free-standing (100) slab of monoclinic (P21/c) HfO2 with 12 cation layers, clean surface by r²SCAN+rVV10 (remark: not checked against measurements) => mean cation Bader charge in cation layer 1 (counted from the surface, mean of both faces) 2.57 e, mean cation Bader charge in cation layer 2 (counted from the surface, mean of both faces) 2.64 e, mean cation Bader charge in cation layer 3 (counted from the surface, mean of both faces) 2.65 e, mean cation Bader charge in cation layer 4 (counted from the surface, mean of both faces) 2.65 e, mean cation Bader charge in cation layer 5 (counted from the surface, mean of both faces) 2.65 e, mean cation Bader charge in cation layer 6 (counted from the surface, mean of both faces) 2.65 e
unsupported 6-cation-layer Hf0.5Zr0.5O2 (001) slab cleaved from the tetragonal P42/nmc phase, indexed with a = 3.6 Å, b = 3.6 Å, c = 5.2 Å, alternating Hf/Zr layers, coverage of 2 HF per 26 Å² surface cell on each side by r²SCAN+rVV10 (remark: not checked against measurements; it may have no barrier to the lower form; only metastable) => mean cation Bader charge in cation layer 1 (counted from the surface, mean of both faces) 2.68 e, mean cation Bader charge in cation layer 2 (counted from the surface, mean of both faces) 2.69 e, mean cation Bader charge in cation layer 3 (counted from the surface, mean of both faces) 2.68 e
free-standing (110) slab of monoclinic (P21/c) ZrO2 with 8 cation layers, surface oxygen replaced by fluorine (2 F per O), 3 O exchanged per side per 39 Å² by r²SCAN+rVV10 (remark: not checked against measurements) => mean cation Bader charge in cation layer 1 (counted from the surface, mean of both faces) 2.74 e, mean cation Bader charge in cation layer 2 (counted from the surface, mean of both faces) 2.73 e, mean cation Bader charge in cation layer 3 (counted from the surface, mean of both faces) 2.67 e, mean cation Bader charge in cation layer 4 (counted from the surface, mean of both faces) 2.67 e
unsupported (11-20) nanosheet of 10 cation layers taken from the wurtzite polymorph of GaN (P6_3mc), after adsorption of 1 HF per 29 Å² on each of the two surfaces by r²SCAN+rVV10 (remark: not checked against measurements) => mean cation Bader charge in cation layer 1 (counted from the surface, mean of both faces) 1.64 e, mean cation Bader charge in cation layer 2 (counted from the surface, mean of both faces) 1.63 e, mean cation Bader charge in cation layer 3 (counted from the surface, mean of both faces) 1.62 e, mean cation Bader charge in cation layer 4 (counted from the surface, mean of both faces) 1.62 e, mean cation Bader charge in cation layer 5 (counted from the surface, mean of both faces) 1.62 e
anatase TiO2 (101) (bulk I41/amd, free-standing slab, 4 cation layers), double-sided adsorption, 1 NH3 per side per (2×1) cell of 39 Å² by r²SCAN+rVV10 (remark: not checked against measurements; sensitive to the arrangement of H) => mean cation Bader charge in cation layer 1 (counted from the face with the higher vacuum level) 2.31 e, mean cation Bader charge in cation layer 2 (counted from the face with the higher vacuum level) 2.35 e, mean cation Bader charge in cation layer 3 (counted from the face with the higher vacuum level) 2.36 e, mean cation Bader charge in cation layer 4 (counted from the face with the higher vacuum level) 2.31 e
a free-standing (110) film of 4 cation layers cut from rutile (P42/mnm) SnO2, at -2% biaxial strain, bare by r²SCAN+rVV10 (remark: not checked against measurements) => mean cation Bader charge in cation layer 1 (counted from the surface, mean of both faces) 2.54 e, mean cation Bader charge in cation layer 2 (counted from the surface, mean of both faces) 2.61 e
(100)-cut slab of θ-Al2O3 (C2/m) with 6 cationic layers and vacuum on both sides, indexed on a 11.8 × 2.9 × 5.6 Å cell, 2×1 cell, with 2 × (O replaced by NH) on each face per 33 Å² cell by r²SCAN+rVV10 (remark: not checked against measurements) => mean cation Bader charge in cation layer 1 (counted from the surface, mean of both faces) 2.47 e, mean cation Bader charge in cation layer 2 (counted from the surface, mean of both faces) 2.51 e, mean cation Bader charge in cation layer 3 (counted from the surface, mean of both faces) 2.51 e
a free-standing (11-20) film of 3 cation layers cut from hexagonal (P-3m1) La2O3, indexed on a 3.9 × 3.9 × 6.1 Å cell, bare by r²SCAN+rVV10 (remark: not checked against measurements) => mean cation Bader charge in cation layer 1 (counted from the surface, mean of both faces) 2.04 e, mean cation Bader charge in cation layer 2 (counted from the surface, mean of both faces) 2.08 e
free-standing (100)-cut slab of CaF₂-type CeO2 (Fm-3m) containing 6 cation planes, after adsorption of 4 H2O per 29 Å² on each of the two surfaces by r²SCAN+rVV10 (remark: not checked against measurements) => mean cation Bader charge in cation layer 1 (counted from the surface, mean of both faces) 2.43 e, mean cation Bader charge in cation layer 2 (counted from the surface, mean of both faces) 2.38 e, mean cation Bader charge in cation layer 3 (counted from the surface, mean of both faces) 2.38 e